First-principles data

Formula  Space group  System  Functional  Theoretical smallest direct gap [eV]
tetragonal SiS₂  I4̄2d  under biaxial strain of +1.6% in the (110) plane  M06  5.111
CaPtSe₆  P1̄  -  HSEsol  1.231